Computed values

At the PBE0-D3(BJ)/SMD//B3LYP-D4 level, the aqueous cleavage of the Si-N bond of Si(OH)3-NHCH3 (a cluster model of SiCN) by HF2⁻ (3 further explicit waters, etchant at 1 mol/L, associative path) (remark: this method missed its lab check; ωB97M-V's Si-N barriers are far below those from measured etch rates) shows an activation free energy at 25 °C (largest rise from the reactants or any earlier minimum) of 33.0 kJ mol⁻¹ and a log10 of the Eyring rate constant per bond (s⁻¹) at 25 °C and 1 M etchant of 7.0. At the CCSD(T)//PBE0-D3(BJ) level, the gas-phase reaction YCp2Cl → YCp2 + Cl (remark: not checked against measurements; the program warned about an electronic state) shows an enthalpy of bond dissociation at 298 K of 533.0 kJ mol⁻¹. At the scalar-relativistic ωB97M-V level, a neutral He atom interacting with a neutral Rb atom in vacuum (lowest electronic state found, classical scattering, repulsive part of the potential, vs. center-of-mass energy) (remark: not checked against measurements) shows a momentum transfer cross-section σ<sub>mt</sub> at a collision energy of 100 eV of 1.69 Å², a momentum transfer cross-section σ<sub>mt</sub> at a collision energy of 300 eV of 0.793 Å², a momentum transfer cross-section σ<sub>mt</sub> at a collision energy of 1000 eV of 0.288 Å² and a momentum transfer cross-section σ<sub>mt</sub> at a collision energy of 3000 eV of 0.0998 Å². At the PBEsol + Boltzmann transport level, face-centered cubic Cu(110) coated with a thin melt-quenched TaN film (overlayer of 44 atoms/nm², configurational average (n = 2), 108 Å² surface supercell) (remark: the same calculation in r2SCAN missed its lab check; a learned potential made the layer) shows a diffusivity of surface scattering, 1 - p (0 if perfectly specular) of 0.982, a surface-scattering contribution to the resistivity–thickness product per surface, thick-film limit, averaged over current directions of 12.87 μΩ cm nm, a resistivity increase due to surface scattering times film thickness, per surface, for thick films carrying current along [1-10] of 12.46 μΩ cm nm and a resistivity increase due to surface scattering times film thickness, per surface, for thick films carrying current along [001] of 13.28 μΩ cm nm. At the DFT (PBEsol) level, polar orthorhombic ZrO<sub>2</sub> with both Sn substitution (3.12% of cation sites) and uncompensated O-site vacancies (1.56% of O sites) (mechanically free, single Zr<sub>31</sub>SnO<sub>63</sub> SQS, monodomain, long axis as 1, polarization as 3, sign of P taken from the fluorite reference) (remark: not checked against measurements) shows an elastic modulus C44 of 78 GPa, an elastic modulus C55 of 79 GPa and an elastic modulus C66 of 110 GPa. At the rev-vdW-DF2 level, CH<sub>3</sub>CCHCCH<sub>3</sub>(ads) → CH<sub>3</sub>CCHCCH<sub>2</sub>(ads) + H(ads) on CoSi(100) with mixed Co/Si termination (remark: this method missed its lab check) shows an E<sub>TS</sub> − E<sub>IS</sub>, with the adsorbed reactant as initial state of 0.42 eV. At the LAK on r²SCAN geometries level, the F-43m GaAs host with magnesium incorporated at 1.56% of the gallium lattice positions (3.4×10²⁰ cm⁻³) (neutral dopants on a regular lattice, r2SCAN cell of the dopant-free crystal, SOC off) (remark: the same calculation in HSE06 missed its lab check) shows a calculated shift in bandgap energy from the undoped to the doped crystal (host-like band edges) of -0.004 eV. According to DFT (PBEsol), Lu_Si–V_Si defect complex in LuSi (lutetium monosilicide) [Cmcm] (remark: the same calculation in r2SCAN missed its lab check on diffusion in compounds; a lower path may exist) has an E<sub>m</sub> along b of 3.97 eV and a total diffusion barrier along the b axis including defect formation, at stoichiometry and 300 °C of 9.28 eV. According to ωB97M-V/SMD//B3LYP-D4, the first transition state in the aqueous cleavage of the Si-O bond of Si(OH)2F-OSiH3 (a cluster model of SiO2) by water (helped by F⁻) (3 further explicit waters, etchant at 1 mol/L, associative path; at this point: Si-O forms) has a Wiberg bond index of the Si–O bond to the leaving group of 0.68, an IAO charge on the central Si atom of 1.94 e, a q<sub>IAO</sub>(leaving O) of -1.03 e and a WBI of the forming Si–O bond of 0.23. At the r²SCAN+rVV10 level, Mo(CO)6 adsorbed on β-Si3N4(0001) with 6.0 F and 6.0 NH per nm² (coverage 0.67 per nm², intact) shows a minimum H-bond length, surface N-H···O (H···acceptor distance) of 2.29 Å. At the PBEsol on r²SCAN+rVV10 geometries level, a freestanding (010)-oriented monoclinic Hf<sub>0.5</sub>Zr<sub>0.5</sub>O<sub>2</sub> (P21/c) thin film with a thickness of 6 cation layers (clean slab, Hf planes alternating with Zr planes, in-plane lattice optimized, areas referred to the as-cut slab) (remark: not checked against measurements) shows a specific surface energy (mean of both faces) of 1.3 J/m^2, an excess energy over the monoclinic bulk crystal (space group P21/c) of 372.1 meV per cation and a magnitude of the vacuum potential step across the slab of 0.02 eV. According to scalar-relativistic CCSD(T), a neutral B atom interacting with a neutral Cr atom in vacuum (lowest-energy state found, with respect to the isolated atoms) (remark: not checked against measurements) has an energy relative to the separated atoms at R = 0.8 Å of 53.23 eV, an energy relative to the separated atoms at R = 0.9 Å of 30.48 eV, an energy relative to the separated atoms at R = 1 Å of 17.65 eV, an energy relative to the separated atoms at R = 1.1 Å of 10.33 eV, an energy relative to the separated atoms at R = 1.2 Å of 5.976 eV and an energy relative to the separated atoms at R = 1.3 Å of 3.259 eV. According to B2GP-PLYP-D3(BJ)//ωB97X-D3(BJ), the gas-phase dissociative ionization e⁻ + SiH2(thf) → SiH(thf)⁺ + H + 2 e⁻ (thf: tetrahydrofuran) (remark: not checked against measurements) has a thermochemical reaction threshold ΔE(0 K) of 8.79 eV. According to DFT (PBEsol), SrTiO<sub>3</sub> (perovskite, 8 f.u. cell, 4 Ba in place of Sr) (one quasi-random cell, (001) film at +3% biaxial strain, space group Ama2, pseudocubic axes a ≤ b) (remark: not checked against measurements; for one orientation of the dopants) has a lattice parameter a of 4.059 Å, a lattice parameter b of 4.059 Å, a lattice parameter c of 3.851 Å, a formula-unit volume of 63.45 Å³ and a mean bridging-anion bond angle between neighbouring octahedra of 169.8 °. At the r²SCAN+rVV10 level, the reaction O-Hf(NEtMe)3* + H → O-Hf(NEtMe)2(NMeCHMe)* + H2 (hydrogen abstraction by a radical; following O-H* + Hf(NEtMe)4 → O-Hf(NEtMe)3* + HNEtMe; the grafted Hf is bonded to one O and one OH of the surface) on hydroxylated (101) surface of α-cristobalite SiO<sub>2</sub>, 4.9 OH nm⁻², all single silanols (periodic surface cell, 1.63 nm²) (remark: not checked against measurements; no saddle was found) shows an E<sub>a</sub> (relative to the path's starting point) of 0.00 eV and a maximum uphill energy along the full pathway through desorption, from any state to any later one of 0.05 eV. At the transition-state theory on HSE06-D3(BJ)//r²SCAN+rVV10 level, the reaction [C4H10O3P]H* + Hf(NMe2)4 → [C4H10O3P]Hf(NMe2)3* + HNMe2 (Hf(NMe2)4 = tetrakis(dimethylamido)hafnium) at a full inhibitor layer of butylphosphonic acid (bound by BuPO3H2 + OH* → PC4H10O3* + H2O; 4.5 per nm²) on hydroxylated monoclinic ZrO<sub>2</sub> (-111) surface with a bridging OH density of 4.5 nm⁻² (1.33 nm² surface unit cell, gas-phase pressure of 10 Pa) (remark: not checked against measurements; an unconfirmed saddle; the reference layer relaxed to a lower form; with estimated vibrations) shows an activation energy for reaction out of the adsorbed state from the Arrhenius equation at 250 °C of 0.56 eV, a log10 of the surface reaction rate constant relative to the adsorbed state, k in s⁻¹, T = 250 °C of 4.5 and a lg of the reactive collision probability at the surface at 250 °C of -8.6. According to DFT (r2SCAN), W (wolfram) [Im-3m] (one-dimensional strain normal to (111), laterally clamped) has a minimum phonon frequency over q-points commensurate with a small supercell at a tensile strain of 27% (excluding acoustic modes at Γ, imaginary given as negative) of 0.88 THz. According to LC-ωPBE-D3(BJ)/SMD//B3LYP-D4, the aqueous oxidation of the Si-H bond of SiF3-H by peracetic acid (3 further explicit waters, etchant at 1 mol/L, multistep oxidation) (remark: this method missed its lab check; the change with temperature is unreliable; B3LYP-D4 and ωB97M-V disagree, so the saddle may be misplaced) has a log10 of the Eyring rate constant per bond (s⁻¹) at 80 °C and 1 M etchant of -2.2. According to ωB97M-V//r²SCAN+rVV10, H<sub>2</sub>S/MgO(100), clean surface (molecular adsorption, coverage 0.71 nm⁻²) (remark: not checked against measurements; at best metastable, as a reacted form is lower in r2SCAN+rVV10) has an energy of adsorption, negative when adsorption is favorable of -0.28 eV. At the r²SCAN+rVV10 level, AlMe2Cl adsorbed on hydroxylated monoclinic HfO2(-111), with 2.3 terminal OH and 2.3 bridging OH per nm² (molecular adsorption, coverage 0.76 nm⁻²) shows a Q<sub>Bader</sub>(adsorbate), net of 0.09 e and an adsorption-induced vacuum level shift of 0.45 eV. At the r²SCAN+rVV10 on rescaled r²SCAN geometries level, S trapped at a vacancy in Cu [Fm-3m] (vacancies in equilibrium, under 1 bar each of H2S and H2, if no compound forms) (remark: not checked against measurements) shows a common logarithm of the equilibrium S-to-host atom ratio in solid solution at 100 °C of -10.8, a common logarithm of the equilibrium S-to-host atom ratio in solid solution at 400 °C of -6.6 and a common logarithm of the equilibrium S-to-host atom ratio in solid solution at 800 °C of -4.5. At the r²SCAN-D4//ωB97X-D3(BJ) level, the electron-attachment-induced cleavage of vapor-phase ZnCl(NSi<sub>2</sub>H<sub>6</sub>) into neutral Zn(NSi<sub>2</sub>H<sub>6</sub>) and the atomic chlorine anion (remark: not checked against measurements) shows a thermochemical reaction threshold ΔE(0 K) of 0.91 eV. At the LC-ωPBE-D3(BJ)/SMD//B3LYP-D4 level, HF attack on an Y(OH)F(H<sub>2</sub>O)-OY(OH)<sub>2</sub>(H<sub>2</sub>O) cluster representing Y<sub>2</sub>O<sub>3</sub> with Y–O bond rupture in aqueous medium (plus 3 explicit H2O, etchant conc. 1 M, route beginning with attachment of the incoming group to the metal) (remark: this method missed its lab check; in ωB97M-V/SMD it lies below a neighboring minimum, so is no barrier from that side; includes the metal's uptake of water; the metal may hold too few waters; forms with a further bridge, which can be much lower, were left out) shows a free energy at 25 °C of the second activated complex (2 hydrogen transfers) relative to the sum of the individual reactant free energies of -84.3 kJ mol⁻¹. At the PBE0-D3(BJ)/SMD//B3LYP-D4 level, the aqueous oxidation of the Si-H bond of Si(GeH3)2(OH)-H (a cluster model of SiGe) by HO2⁻ (3 further explicit waters, etchant at 1 mol/L, multistep oxidation) (remark: this method missed its lab check) shows a ΔG<sub>RC</sub> relative to isolated reactants (T = 25 °C) of -18.1 kJ mol⁻¹, a Gibbs free energy of the first transition state (Si-O bond formation) relative to the separated reactants at 25 °C of 24.6 kJ mol⁻¹, a G(adduct intermediate) − G(separated reactants) at 25 °C of -0.5 kJ mol⁻¹, a ΔG(TS2) vs. separated reactants (O–H formation, Si–H and O–O scission, H transfer, 25 °C) of 38.3 kJ mol⁻¹ and a G(product complex) − G(separated reactants) at 25 °C of -436.8 kJ mol⁻¹. At the r²SCAN+rVV10 level, an anatase-type TiO<sub>2</sub>–SnO<sub>2</sub> superlattice with (001) stacking (layers alternately 1 and 1 cation planes thick, unstressed cell, SG I-4m2) (remark: not checked against measurements) shows an average bond length d<sub>av</sub> of Sn of 2.031 Å, a minimum bond length around Sn of 2.002 Å, an ECoN(Sn) of 5.9, a maximum Sn displacement from the ideal position of 0.00 Å, an average bond length d<sub>av</sub> of Ti of 1.976 Å and a minimum bond length around Ti of 1.970 Å. According to HSE06 on r²SCAN+rVV10 geometries, vacancy-compensated Al-doped Pca2₁ HfO<sub>2</sub>, Al on 6.25% of cation sites and vacancies on 1.56% of O sites ((001) film, ε<sub>xx</sub> = ε<sub>yy</sub> = -1%, single SQS cell (Hf<sub>30</sub>Al<sub>2</sub>O<sub>63</sub>), lowest unconstrained switching pathway found, 32 f.u. switched) (remark: not checked against measurements; the path passes a structure below both polar states) has a barrier height for polarization switching of 42.3 meV per formula unit. At the CCSD(T)//ωB97X-D3(BJ) level, the gas-phase reaction e + PtS<sub>2</sub> → PtS + S⁺ + 2e (remark: not checked against measurements) shows a thermochemical reaction threshold ΔE(0 K) of 13.71 eV. According to ωB97X-D3(BJ), gaseous LaHEt2⁻ (doublet, anion of: diethylhydridolanthanum) has a distance from central La to ligand H of 2.236 Å, a distance from central La to ligand C of 2.524 Å, a θ(C–La–C) of 105 °, a smallest C–La–H valence angle of 107 ° and a max. bond angle C-La-H of 113 °. At the RPBE on rescaled PBEsol geometries level, the ledge along [0-11] characteristic of vicinal planes tilted towards (100) from the (211) face of Mo (molybdenum) [Im-3m] (unreconstructed, monatomic step, from vicinal (311), terrace width 7.2 Å) (remark: the same calculation in r2SCAN+rVV10 missed its lab check; depends on the convention for the terraces' area, here their perpendicular projection) shows a step formation energy E<sub>step</sub> per unit cell along the step of 396 meV and an E<sub>step</sub> per unit length of 88.2 meV/Å. According to harmonic transition-state theory on optB88-vdW//rev-vdW-DF2, the HCl(a) → Cl(a) + H(a) step on a tetragonal MoSi<sub>2</sub>(112) slab with Si termination and a pre-existing N adlayer of 9.7 atoms per nm² (cell cross-section 1.24 nm^2) (remark: the same calculation in rev-vdW-DF2 missed its lab check on clean surfaces' barriers; the surface itself rearranges; an adsorbed state may be short-lived; only a state on top of the layer, and a chemisorbed one may have been missed; the layer has a lower arrangement that the search missed; the barrier may be too high, as the path starts above the reactants' lowest state; may include a further rebuilding of the surface) has a log10 of the rate constant of the forward reaction in s⁻¹ at 200 °C of 8.2, a log10 of the rate constant of the forward reaction in s⁻¹ at 300 °C of 9.1 and a log10 of the rate constant of the forward reaction in s⁻¹ at 400 °C of 9.7. At the r²SCAN+rVV10 level, wurtzite AlN:Zr with 6.25% cation-site substitution and 2.08% of cation sites vacant for charge compensation ((0001) film, -3% biaxial strain, one Al<sub>44</sub>Zr<sub>3</sub>N<sub>48</sub> SQS, single-domain) shows a clamped-ion piezoelectric coefficient e33 of -0.59 C/m2, an e33 (internal-strain contribution) of 2.50 C/m2 and an unrelaxed-ion elastic constant C33 of 506 GPa. At the ωB97M-V without VV10//ωB97X-D3(BJ) level, gaseous InHI2 (name: hydridodiiodoindium) (remark: not checked against measurements) shows a mean static electronic polarisability of 16.2 Å³.